- InGaZnO$_{4}$ in the amorphous phase, O atom (bonded to 4 Zn; 2.61 Å from the defect) at an O vacancy holding one H (charge +1; as H on metal; the missing O was bonded to 1 In, 1 Ga and 2 Zn; nearest metals Ga at 2.0 Å, Zn at 2.2 Å, Zn at 2.4 Å, In at 3.0 Å and Ga at 3.1 Å): LAK on r²SCAN geometries (remark: such values missed their lab check; a learned potential made the glass; the sign means little, as η is near 1) quadrupole coupling C_Q of ¹⁷O 1.48 MHz
- clean (0001) surface of cobalt, C atom (in C10H9Ru; bonded to 2 C and Ru, and to 3 Co of the surface) of reacted RuCp2 (split into C10H9Ru (on Co) and H (on Co)), coverage 1.19 per nm²: RPBE ΔSCF on r²SCAN+rVV10 geometries (remark: its lab check passed, but had no case like this; other products may be lower) core-level C 1s binding energy (from the Fermi level, calibrated to one measured line) 284.33 eV
- alpha-AlF$_{3}$(11$\bar{2}$0), reaction Al* + F* + Hhfac(g) → Al(hfac)* + HF(g) at a top Al atom (originally bonded to 5 F), 1.39 nm² cell: r²SCAN+rVV10 (remark: not checked against measurements) reaction energy of the ligand's uptake -1.33 eV
- previously adsorbate-free (10$\bar{1}$0) face of AlN loaded with 6.5 HBr per square nanometer, 0.93 nm² cell: r²SCAN+rVV10 shift of the vacuum level from the unmodified surface (against the potential deep in the slab) 2.12 eV
- free-standing (100) slab of tetragonal (P42/nmc) ZrO$_{2}$ with 8 cation layers, indexed on a 3.6 × 3.6 × 5.2 Å cell, with 3 HF taken up on each face per 37 Å² cell: PBEsol on r²SCAN+rVV10 geometries (remark: not checked against measurements; it may have no barrier to the lower form; sensitive to the arrangement of H; only metastable) magnitude of the difference between its faces' vacuum levels 0.26 eV
- β-Si$_{3}$N$_{4}$ (P6$_{3}$/m), substitutional Fe impurity at the Si site, charge +1, spin 5/2, about Cs symmetry, nucleus: Si with 4 N at 1.72 to 1.74 Å, 3.03 Å from the atom with the most spin, mean of 4 alike: PBEsol on HSE06 geometries (remark: a state with opposed spins is lower; not HSE06's ground state; not a gapped ground state in this method; the isotropic part lacks core polarization) isotropic ²⁹Si hyperfine coupling a -4.44 MHz, axial ²⁹Si hyperfine coupling b (A∥ = a + 2b) -0.61 MHz
- Si(001)-(2×1) slab with the remaining surface sites passivated by hydrogen, band of the Ge-Cl stretch of Cl bonded to Ge (one mode per cell) at the reacting site after the step SiH3Cl(g) → SiH3* + Cl* (at neighbouring atoms of two dimers in one row (bare Ge and bare Ge)), 2.4 nm² cell: rev-vdW-DF2 (remark: the product may have lower forms) mean length of the stretching bonds 2.220 Å
- gas-phase ion-pair formation e⁻ + InEt2Cl → InEt2⁺ + Cl⁻ + e⁻: B2GP-PLYP-D3(BJ)//ωB97X-D3(BJ) (remark: not checked against measurements) thermochemical threshold energy at 0 K 6.44 eV
- cyclo[C(CHCH$_{2}$)CHCHCHCH]_ads → cyclo[C(CHCH)CHCHCHCH]_ads + H_ads at the ruthenium (0001) surface: harmonic transition-state theory on RPBE//rev-vdW-DF2 log10 of the forward rate constant in s⁻¹ (200 °C) 8.9, log10 of the forward rate constant in s⁻¹ (300 °C) 9.6, log10 of the forward rate constant in s⁻¹ (400 °C) 10.2, log10 of the backward rate constant in s⁻¹ (300 °C, per site at unit coverages) 7.8
- wz-AlN:Mg,Ta with 25% Mg and 12.5% Ta as percentages of all cation sites, (0001) film at -2% biaxial strain, one quasi-random Al30Mg12Ta6N48 cell: PBEsol (remark: the same calculation in r2SCAN+rVV10 missed its lab check) optical permittivity perpendicular to c 5.19, optical permittivity along c 5.60
- Cu (Fm$\bar{3}$m), B step (close-packed, with a triangular microfacet) on the (111) surface, unreconstructed, one layer high, from the vicinal (331) surface with terraces 5.1 Å wide: RPBE on rescaled PBEsol geometries (remark: the same calculation in r2SCAN+rVV10 missed its lab check) step formation energy per period 234 meV, step formation energy per length 89.9 meV/Å
- rock-salt AlN doped with 33.3 at.% Dy (cation basis), stress-free, one quasi-random Al32Dy16N48 cell: HSE06 on r²SCAN+rVV10 geometries (remark: the same calculation in r2SCAN+rVV10 missed its lab check) energy relative to the wurtzite phase 325.3 meV per formula unit
- gas-phase dissociation NiCl2(NHMe2) → NiCl(NHMe2) + Cl: ωB97M-V//ωB97X-D3(BJ) (remark: not checked against measurements) bond dissociation energy at 0 K 3.36 eV
- intermediate in the aqueous cleavage of the Si-C bond of Si(OH)3-CH2SiH3 (a cluster model of SiC or SiCO) by HF2⁻, 2 further explicit waters, etchant at 1 mol/L, associative path; at this point: adduct: ωB97M-V/SMD//B3LYP-D4 Si-C Wiberg bond order (bond to the leaving group) 0.74, intrinsic atomic orbital charge on the central Si 1.82 e, intrinsic atomic orbital charge on the leaving C -1.12 e, Si-F Wiberg bond order (new bond) 0.47
- Ru solutes at the symmetric Σ11 (113)[1$\bar{1}$0] tilt boundary in fcc Rh, substituting for Rh, 2.78 solute atoms per nm²: LAK + Landauer transport (remark: the same calculation in r2SCAN missed its lab check on pure metals' clean boundaries; the solute hardly binds there; the solute's site lies off the boundary plane; may not be converged) specific resistance added to the clean boundary's 0.030 fΩ m², specific resistance 0.216 fΩ m², mean electron reflection probability 34.0 %, Landauer conductance per area 1.572 ×10¹⁵ S/m²
- [AlCl(H2O)5]2+ in water, octahedral, S = 0: B3LYP-D4/C-PCM with 12 explicit outer waters mean bond length from Al to Cl 2.327 Å, mean bond length from Al to water 1.912 Å, number of hydrogen bonds donated to the outer waters 10, number of hydrogen bonds accepted from the outer waters 0.00